Relaxed structures from a DFT study of these cases:
- the reaction Mn* + SMe2(g) → Mn(SMe2)* at a top Mn atom (originally bonded to 5 Cl) on MnCl2(10-14)
- the reaction Mn(SMe2)* + 2 Cl* → Mn vacancy + MnCl2(SMe2)(g) at a top Mn atom (originally bonded to 5 Cl) on MnCl2(10-14)
- the reaction Mn* + 2 Cl* → Mn vacancy + MnCl2(g) at a top Mn atom (originally bonded to 5 Cl) on MnCl2(10-14)
- the reaction Mn* + 2 Cl* + SMe2(g) → Mn vacancy + MnCl2(SMe2)(g) at a top Mn atom (originally bonded to 5 Cl) on MnCl2(10-14)
- the etch reaction MnCl2(s) + SMe2(g) → MnCl2(SMe2)(g) of bulk MnCl2 (R-3m)
- a top Mn atom (originally bonded to 5 Cl) carrying 1 SMe2 on MnCl2(10-14)

They can include metastable forms and reference structures, such as a clean host or a free molecule. Learned potentials proposed many of the starting structures, and made any amorphous part.

A slab (C2Cl48H6Mn24S, net moment 120 μB), relaxed in r2SCAN+rVV10 with the first 18 atoms held:
81
Lattice="13.1473 0 0 5.2802 12.0403 0 0 0 27.5" pbc="T T F"
Cl 13.055 0.14 6
Cl 2.979 2.147 6
Cl 6.051 4.154 6
Cl 9.121 6.161 6
Cl 12.193 8.168 6
Cl 15.264 10.174 6
Cl 8.175 0.903 6.336
Cl 11.246 2.909 6.336
Cl 14.317 4.916 6.336
Cl 4.241 6.923 6.336
Cl 7.312 8.93 6.336
Cl 10.383 10.937 6.336
Mn 10.707 0.38 6.488
Mn 13.779 2.386 6.488
Mn 3.703 4.393 6.488
Mn 6.774 6.4 6.488
Mn 9.845 8.407 6.488
Mn 12.916 10.414 6.488
Mn 8.028 1.137 8.833
Mn 11.097 3.137 8.838
Mn 14.162 5.142 8.833
Mn 4.083 7.167 8.83
Mn 7.157 9.171 8.838
Mn 10.221 11.179 8.831
Cl 10.535 0.656 8.928
Cl 5.552 1.582 8.879
Cl 13.595 2.655 8.928
Cl 8.621 3.583 8.882
Cl 3.517 4.675 8.922
Cl 11.683 5.583 8.881
Cl 6.588 6.686 8.922
Cl 14.747 7.59 8.874
Cl 9.659 8.692 8.922
Cl 4.68 9.617 8.884
Cl 12.73 10.697 8.923
Cl 7.739 11.618 8.89
Cl 15.238 10.163 11.341
Cl 7.966 1.233 11.399
Mn 5.489 1.67 11.443
Cl 2.998 2.162 11.352
Cl 11.032 3.234 11.402
Mn 8.563 3.675 11.441
Cl 6.066 4.167 11.365
Cl 14.097 5.237 11.398
Mn 11.623 5.672 11.44
Cl 9.119 6.168 11.378
Cl 4.017 7.25 11.379
Mn 14.692 7.679 11.434
Cl 12.178 8.161 11.368
Cl 7.099 9.256 11.397
Mn 4.618 9.72 11.439
Cl 10.173 11.272 11.383
Mn 7.671 11.719 11.45
Cl 13.066 0.12 11.567
Mn 2.819 2.432 13.792
Mn 5.89 4.425 13.801
Mn 8.958 6.413 13.816
Mn 12.007 8.424 13.804
Mn 15.066 10.427 13.771
Cl 5.371 1.917 13.945
Cl 8.421 3.897 13.949
Cl 11.478 5.895 13.948
Cl 14.517 7.89 13.938
Cl 4.397 9.746 13.923
Cl 7.727 11.927 13.936
Mn 12.979 0.262 14.159
Cl 10.548 0.585 14.338
Cl 13.644 2.621 14.306
Cl 3.549 4.677 14.303
Cl 12.727 10.665 14.32
Cl 6.619 6.66 14.37
Cl 9.668 8.656 14.371
H 6.113 9.453 16.079
H 7.546 10.472 16.34
C 6.552 10.226 16.708
H 16.814 10.253 16.698
S 5.562 11.735 16.652
H 16.418 11.905 17.231
C 17.149 11.102 17.295
H 6.617 9.891 17.743
H 17.284 10.803 18.333

A slab (C2Cl48H6Mn24S, net moment 120 μB), relaxed in r2SCAN+rVV10 with the first 18 atoms held:
81
Lattice="13.1473 0 0 5.2802 12.0403 0 0 0 27.5" pbc="T T F"
Cl 13.055 0.14 6
Cl 2.979 2.147 6
Cl 6.051 4.154 6
Cl 9.121 6.161 6
Cl 12.193 8.168 6
Cl 15.264 10.174 6
Cl 8.175 0.903 6.336
Cl 11.246 2.909 6.336
Cl 14.317 4.916 6.336
Cl 4.241 6.923 6.336
Cl 7.312 8.93 6.336
Cl 10.383 10.937 6.336
Mn 10.707 0.38 6.488
Mn 13.779 2.386 6.488
Mn 3.703 4.393 6.488
Mn 6.774 6.4 6.488
Mn 9.845 8.407 6.488
Mn 12.916 10.414 6.488
Mn 8.03 1.131 8.832
Mn 11.1 3.134 8.837
Mn 14.166 5.141 8.833
Mn 4.087 7.165 8.831
Mn 7.157 9.164 8.837
Mn 10.226 11.174 8.83
Cl 10.536 0.653 8.93
Cl 5.554 1.578 8.879
Cl 13.599 2.653 8.929
Cl 8.623 3.577 8.888
Cl 3.521 4.675 8.923
Cl 11.688 5.581 8.884
Cl 6.591 6.681 8.924
Cl 14.752 7.588 8.883
Cl 9.66 8.688 8.924
Cl 4.682 9.614 8.898
Cl 12.734 10.692 8.923
Cl 7.744 11.612 8.893
Cl 2.998 2.161 11.345
Cl 7.966 1.229 11.398
Mn 5.491 1.667 11.44
Cl 11.037 3.235 11.402
Mn 8.567 3.669 11.448
Cl 6.065 4.16 11.365
Cl 14.101 5.238 11.399
Mn 11.626 5.674 11.444
Cl 9.12 6.163 11.375
Cl 4.021 7.245 11.383
Mn 14.695 7.683 11.447
Cl 12.178 8.158 11.366
Cl 7.101 9.252 11.402
Cl 15.246 10.162 11.358
Cl 10.175 11.269 11.381
Mn 7.674 11.71 11.45
Mn 4.617 9.714 11.457
Cl 13.072 0.117 11.573
Mn 2.827 2.431 13.771
Mn 5.89 4.428 13.799
Mn 8.957 6.414 13.811
Mn 12.009 8.428 13.801
Mn 15.069 10.43 13.794
Cl 5.371 1.917 13.945
Cl 14.511 7.887 13.948
Cl 4.395 9.746 13.944
Cl 7.735 11.932 13.937
Cl 8.419 3.898 13.953
Cl 11.474 5.895 13.952
Mn 12.978 0.257 14.158
Cl 10.549 0.598 14.298
Cl 13.655 2.614 14.342
Cl 3.547 4.67 14.317
Cl 12.722 10.672 14.31
Cl 6.618 6.664 14.367
Cl 9.667 8.655 14.368
H 5.977 9.356 16.238
H 7.427 10.38 16.179
S 5.409 11.623 16.643
C 6.498 10.185 16.712
H 2.142 0.896 16.782
H 13.841 1.783 17.31
C 1.217 0.831 17.355
H 6.694 9.945 17.757
H 1.431 0.573 18.391

A slab (C2Cl48H6Mn24S, net moment 120 μB), relaxed in r2SCAN+rVV10 with the first 18 atoms held:
81
Lattice="13.1473 0 0 5.2802 12.0403 0 0 0 27.5" pbc="T T F"
Cl 13.055 0.14 6
Cl 2.979 2.147 6
Cl 6.051 4.154 6
Cl 9.121 6.161 6
Cl 12.193 8.168 6
Cl 15.264 10.174 6
Cl 8.175 0.903 6.336
Cl 11.246 2.909 6.336
Cl 14.317 4.916 6.336
Cl 4.241 6.923 6.336
Cl 7.312 8.93 6.336
Cl 10.383 10.937 6.336
Mn 10.707 0.38 6.488
Mn 13.779 2.386 6.488
Mn 3.703 4.393 6.488
Mn 6.774 6.4 6.488
Mn 9.845 8.407 6.488
Mn 12.916 10.414 6.488
Mn 8.047 1.1 8.806
Mn 11.109 3.139 8.834
Mn 14.171 5.161 8.838
Mn 7.146 9.166 8.84
Mn 10.218 11.166 8.828
Cl 10.534 0.647 8.931
Cl 5.595 1.571 8.915
Cl 13.599 2.659 8.924
Cl 8.608 3.537 8.918
Cl 3.526 4.677 8.922
Cl 11.679 5.578 8.882
Cl 6.583 6.679 8.924
Mn 4.072 7.179 8.852
Cl 14.75 7.589 8.938
Cl 9.663 8.687 8.92
Cl 4.685 9.611 8.936
Cl 12.737 10.686 8.925
Cl 7.753 11.617 8.879
Cl 2.995 2.169 11.328
Cl 6.082 4.117 11.349
Cl 15.246 10.159 11.313
Cl 11.023 3.225 11.389
Cl 14.094 5.206 11.395
Mn 11.634 5.672 11.448
Cl 9.11 6.172 11.369
Cl 4.021 7.257 11.419
Cl 12.164 8.145 11.362
Cl 7.14 9.256 11.393
Cl 10.176 11.267 11.374
Mn 7.661 11.713 11.446
Cl 13.086 0.148 11.515
Cl 8.011 1.165 11.48
Mn 5.447 1.654 11.463
Mn 8.581 3.717 11.462
Mn 14.695 7.653 11.58
Mn 4.651 9.719 11.551
Mn 14.447 11.459 13.14
Mn 2.805 2.446 13.759
Mn 5.875 4.448 13.785
Mn 8.96 6.413 13.819
Mn 12.038 8.37 13.811
Cl 5.368 1.929 13.944
Cl 11.423 5.811 13.937
Cl 4.507 9.884 13.94
Cl 7.756 11.952 13.929
Cl 8.389 3.883 13.95
Cl 14.391 7.827 13.981
Mn 12.991 0.241 14.137
Cl 10.559 0.885 14.245
Cl 12.497 10.769 14.203
Cl 13.64 2.63 14.275
Cl 3.538 4.681 14.292
Cl 6.618 6.674 14.335
Cl 9.708 8.622 14.421
H 7.242 10.344 16.19
H 5.708 9.489 16.453
H 2.259 0.891 16.688
S 5.399 11.826 16.677
C 6.346 10.295 16.808
H 0.92 1.957 17.181
C 1.346 0.961 17.28
H 6.605 10.131 17.853
H 1.56 0.75 18.327

A molecule (C2Cl2H6MnS, net moment 5 μB), relaxed in r2SCAN+rVV10:
12
C2Cl2H6MnS
Mn 0.992 -1.255 -1.626
Cl 2.646 0.064 -2.257
Cl -0.537 -2.803 -1.998
S 0.423 -0.416 0.692
C 0.707 1.362 0.577
C -1.379 -0.493 0.733
H 1.776 1.499 0.435
H 0.179 1.783 -0.278
H 0.385 1.84 1.5
H -1.647 -1.547 0.689
H -1.739 -0.052 1.661
H -1.807 0.018 -0.127
